DFT results

## clean ruthenium (0001) surface, reaction HfCp2Me2 → C12H15Hf* + H* (by C-H scission; HfCp2Me2 = bis(cyclopentadienyl)dimethylhafnium) at a full inhibitor layer of 3-hexyne (bound by hexyne → C6H9* + ½ H2; 3.2 per nm²), less one molecule per cell,, 1.57 nm² supercell
optB88-vdW//r2SCAN+rVV10 results
remark: not checked against measurements
energy of the transition state with respect to the separated reactants: 1.26 eV
activation barrier relative to the adsorbed state: 1.99 eV
ΔE‡ shift of the TS level by the inhibitor (inhibited − uninhibited, best site on each): 2.23 eV
ΔE, separated reactants → adsorbed products: 0.80 eV

## amorphous Si3N4 with 4.3 NH2 and 4.3 NH per nm², reaction [C8H17O3P]H* + MoO2Cl2 → [C8H17O3P]MoO2Cl* + HCl at a full inhibitor layer of octylphosphonic acid (bound by OctPO3H2 + NH2* → PC8H18O3* + NH3; 4.3 per nm²), less one molecule per cell,, 1.16 nm² cell
rev-vdW-DF2//r2SCAN+rVV10 results
remark: not checked against measurements; an unconfirmed saddle; its edge-sharing tetrahedra may be unusually reactive; one patch of a glass that a learned potential made; the reference layer relaxed to a lower form; the slab has a lower form
energy of the transition state with respect to the separated reactants: 0.20 eV
activation barrier relative to the adsorbed state: 0.64 eV

## non-crystalline HfO2 with 6.7 surface OH groups per square nanometer, reaction [C4H7O2]* + Hf(NMe2)4 → NMe2* + [C4H7O2]Hf(NMe2)3* (Hf(NMe2)4 = tetrakis(dimethylamido)hafnium) at a full inhibitor layer of butanoic acid (bound by nPrCOOH + OH* → C4H7O2* + H2O; 5.0 per nm²), 1.19 nm² supercell
ωB97M-V//r2SCAN+rVV10 results
remark: not checked against measurements; from a constrained structure, not a true saddle; one patch of a glass that a learned potential made
energy of the transition state with respect to the separated reactants: 2.03 eV
activation barrier relative to the adsorbed state: 2.84 eV

## Cu2O(100) with 5.6 bridging OH per nm² (a model of copper's native oxide), carrying the product of O-H* + CoCp2 → O-Co(C5H5)* + CpH, reaction Co(C5H5)* + H2 → CoH* + CpH, 1.43 nm² supercell
rev-vdW-DF2//r2SCAN+rVV10 results
remark: not checked against measurements; a spin crossing wasn't calculated; the precursor's own reaction is doubtful
energy of the transition state with respect to the separated reactants: 0.25 eV